## (Se6S2)(SeCl2)2 (P1)
r2SCAN+rVV10 results
formation energy per atom: -0.13 eV atom⁻¹

## PtIrNiFe₂ (P2/m)
r2SCAN meta-GGA results
magnetization M: 0.00 μB/atom